Simulation summary

Calculations on an O vacancy near the interface of HfO2/SiO2 on Si(001) (model 2) (0.6 Å into the amorphous SiO2 from interface 3, the second interface of SiO2 with HfO2, at a site bonded to 1 Hf + 1 Si) with r²SCAN (remark: one site in one model; one charge is only metastable; a nearby site is lower; a lower state of another sort isn't counted; the same calculation in HSE06 missed its lab check) yield a defect level (+2/+1) above EV of silicon of -0.36 eV and a defect level (+2/0) above EV of silicon of -0.30 eV.